Simulation summary

the reaction Ti(CH3CH(CH3)O)2* → Ti(CH3CH(CH3)O)* + CH3CH(CH3)O* on Si-terminated C54-TiSi2(111) was studied in RPBE//rev-vdW-DF2 (remark: this method puts whole depositions too far uphill), where its energy change of the surface reaction, each species adsorbed on its own equals -0.05 eV.
The reaction SiMe3Cl → C3H8ClSi* + H* (by C-H scission, with the H going to the surface's N; SiMe3Cl = chlorotrimethylsilane) on clean (100) surface of TiN (1.16 nm² surface unit cell) was studied in r2SCAN+rVV10 (remark: not checked against measurements; its electronic state is in doubt), where its reaction energy before product desorption, relative to the separated reactants equals 0.04 eV.
Within rev-vdW-DF2//r2SCAN+rVV10, the etch step (*O)2SnF2 + HF(g) + H2O(g) → (*O)SnF3···*OH + H2O(g) (HF adding across the Sn-O back bond, with H2O as the proton's relay; once the site has reacted with 1 HF; Sn in place of the reacting Si atom; the site also has a dative bond to *OH) on (101) surface of α-cristobalite SiO2 with a single-silanol density of 4.9 nm⁻² (1.63 nm² supercell) (remark: not checked against measurements) is found to have an overall reaction energy (isolated reactants to isolated products) of -0.72 eV.
Within rev-vdW-DF2, the reaction Ru(hfac)2(CO)2* + O* → Ru(hfac)(CO)2* + CF3C(O)2CHC(CF3)O* on Ru(0001) (hfac: hexafluoroacetylacetonate) (remark: this method puts whole depositions too far uphill) is found to have an energy change of the surface reaction, each species adsorbed on its own of -0.47 eV.
Within r2SCAN+rVV10, the reaction [C5H7O2]* + RuCpEt(CO)2 → [C5H7O2]Ru(C5H5)Et(CO)* + CO (RuCpEt(CO)2 = dicarbonyl(cyclopentadienyl)(ethyl)ruthenium) at a full inhibitor layer of acetylacetone (enol) (bound by Hacac + NH2* → C5H7O2* + NH3; 3.4 per nm²), less one molecule per cell, on amorphous Si3N4 with 4.3 NH2 and 4.3 NH per 100 Å² of surface (1.16 nm² surface unit cell) (remark: not checked against measurements; its edge-sharing tetrahedra may be unusually reactive; one patch of a glass that a learned potential made; the separated products may be too high; the slab has a lower form) is found to have an overall reaction energy, separated reactants to separated products of 1.10 eV.
Within rev-vdW-DF2, CH3C* dissociation into CH3* and C* on Mo(111) (remark: not checked against measurements) is found to have an energy change of the surface reaction, each species adsorbed on its own of 0.07 eV.
Within RPBE//rev-vdW-DF2, the surface reaction RhCl3(ads) + Si(ads) → RhCl2(ads) + SiCl(ads) on Rh(111) (remark: this method puts whole depositions too far uphill) is found to have an energy change of the surface reaction, each species adsorbed on its own of -0.75 eV.
cyclo[CH(SiH2)CHCHCHCH]* → Cp(ads) + SiH2* on the Si-terminated (10-12) surface of NbSi2 was studied in RPBE//rev-vdW-DF2 (remark: not checked against measurements), where its energy change of the surface reaction, each species adsorbed on its own equals -0.04 eV.
Within optB88-vdW//rev-vdW-DF2, bond scission in CH3C(CH)CH2* yielding CH3C(CH)CH* + H* on hexagonal MoSi2(10-11) terminated by Si atoms (remark: not checked against measurements) is found to have an energy change of the surface reaction, each species adsorbed on its own of -0.44 eV.
the conversion of adsorbed Al(CH3)3Cl and adsorbed Rh(PF3)2 into adsorbed Rh(CH3)(PF3)2 and adsorbed Al(CH3)2Cl on Al/Rh-terminated RhAl(110) was studied in RPBE//rev-vdW-DF2 (remark: this method puts whole depositions too far uphill; a pose with a barely broken bond is lower), where its energy change of the surface reaction, each species adsorbed on its own equals -0.16 eV.
Within rev-vdW-DF2, the reaction Ni(EtCp)2* → Ni(cyclo[C(CHCH3)CHCHCHCH])(EtCp)* + H* on Al/Ni-terminated NiAl(110) (remark: this method puts whole depositions too far uphill) is found to have an energy change of the surface reaction, each species adsorbed on its own of -0.38 eV.
The reaction EtI → C2H4* + I* + H* (in which further bonds part too; EtI = iodoethane) on clean tungsten (110) surface (1.13 nm² surface unit cell) was studied in rev-vdW-DF2//r2SCAN+rVV10 (remark: not checked against measurements; other bonds change too), where its reaction energy before product desorption, relative to the separated reactants equals -3.98 eV.
The reaction SiCl2* → SiCl* + Cl* (decomposition of an adsorbed fragment; the group's Cl moves to a surface Ge atom that is bonded to its site) bridging neighbouring atoms of two dimers in one row (Si and Si) on otherwise clean Si0.5Ge0.5(001)-(2×1) coherently strained to Si (−2.0% strain) (surface cell area 2.36 nm²) was studied in rev-vdW-DF2//r2SCAN+rVV10 (remark: not checked against measurements; one random arrangement of the alloy; the reference surface relaxed to a lower form), where its ΔE_rxn equals 0.22 eV.
Within optB88-vdW//rev-vdW-DF2, the surface reaction CH2CC(O)CCHCHC(ads) + O(ads) → CHCC(O)CCHCHC(ads) + OH(ads) on Ir(111) (remark: not checked against measurements) is found to have an energy change of the surface reaction, each species adsorbed on its own of 0.14 eV.
Within rev-vdW-DF2, the splitting of surface-bound HCO into surface-bound CO and one hydrogen adatom on the nickel/silicon-terminated (010) face of NiSi (b the shortest axis, c the longest) (remark: not checked against measurements) is found to have an energy change of the surface reaction, each species adsorbed on its own of 0.34 eV.
the reaction CH3NCH(O)O* → CH3NCHO* + O* on Cu(111) was studied in RPBE//rev-vdW-DF2 (remark: not checked against measurements), where its energy change of the surface reaction, each species adsorbed on its own equals -1.41 eV.